Calculations on the Ca_Ga–Li_Ga complex in GaN (charge -2, spin 1/2, about Cs symmetry, nucleus: Li with 4 N at 1.99 to 2.07 Å, part of the defect, 2.07 Å from the atom with the most spin) with HSE06 yield an isotropic hyperfine constant a(⁷Li) of -3.34 MHz, an anisotropic ⁷Li hyperfine constant b (A∥ = a + 2b) of 2.68 MHz, a ⁷Li quadrupolar coupling constant CQ of -0.18 MHz and a Voronoi spin population of the atom of 0.003 electrons.
With DD-PBE0 on HSE06 geometries, we obtain for the Li_Zn–S_O complex in ZnO (charge 0, spin 1/2, about Cs symmetry, nucleus: Li with 3 O at 1.87 to 1.88 Å and 1 S at 2.43 Å, part of the defect, 2.43 Å from the atom with the most spin) (remark: this charge is never the stable one) an isotropic hyperfine constant a(⁷Li) of -4.62 MHz, an anisotropic ⁷Li hyperfine constant b (A∥ = a + 2b) of 2.01 MHz, a ⁷Li quadrupolar coupling constant CQ of -0.39 MHz and a Voronoi spin population of the atom of 0.028 electrons.